Calculations on Ba-site Lu in BaCuO7P2 (P-1) (1 in 4) with DFT-PBEsol yield a total magnetic moment per cell of 3 Bohr magnetons and a maximum local spin moment of 0.576 Bohr magnetons.
Calculations on GaIn7S3Se5 (Pm) with r2SCAN+rVV10 yield a directional harmonic mean hole mass ⟨1/m_h*⟩⁻¹ of 0.276 m0.
Calculations on a neutral Ta-on-Sn antisite defect (site 2 of 2) in S7SeSn2Ta2 (P3m1) (48-atom cell) with DFT-r2SCAN yield a DOS within ~0.4 eV of E_F of 0.344 states/eV per atom.
Calculations on Sr2Mg4SnGe3 (P-4m2) with optB86b-vdW yield a DOS within ~0.4 eV of E_F of 0.223 states/eV per atom.